Calculated properties

cubic Ti2MoCu in Fm-3m; HSE (remark: doubtful: it includes the strain energy of another functional's geometry); formation enthalpy: -0.05 eV per atom
rhombohedral Sc2GeCl2 in R-3m; PET-MAD-S 1.6 (machine-learned potential) (remark: doubtful: it includes the strain energy of another functional's geometry); formation enthalpy: -1.75 eV per atom
orthorhombic In3GaN2As2 in Pmm2; GGA-PBEsol; formation enthalpy: 0.04 eV per atom
orthorhombic Pb4SnSe2Te3 in Imm2; r²SCAN; formation enthalpy: -0.51 eV per atom
orthorhombic Cd2SnS3 in Immm; DFT-LDA (remark: doubtful: it includes the strain energy of another functional's geometry); formation enthalpy: -0.55 eV per atom
Nb5TiC3N3 in P3m1; GGA-PBEsol; formation enthalpy: -0.83 eV per atom
trigonal Sn3SeS3Te2 in P3m1; SCAN (remark: doubtful: it includes the strain energy of another functional's geometry); formation enthalpy: -0.24 eV per atom
monoclinic Ba2AlSnP in P2_1/m; GGA-PBEsol; formation enthalpy: -0.76 eV per atom
ReNb2WSe8 in P-6m2; mBEEF (remark: doubtful: it includes the strain energy of another functional's geometry); formation enthalpy: -0.51 eV per atom
tetragonal Ta2Ir2Zn in P4/mbm; MACE-MPA-0 (machine-learned potential); formation enthalpy: -0.38 eV per atom
tetragonal MgCu2SnTe4 in I-42m; TM; formation enthalpy: -0.23 eV per atom
rhombohedral Ta3IrNi3Si5 in R3m; r²SCAN (remark: doubtful: it includes the strain energy of another functional's geometry); formation enthalpy: -0.33 eV per atom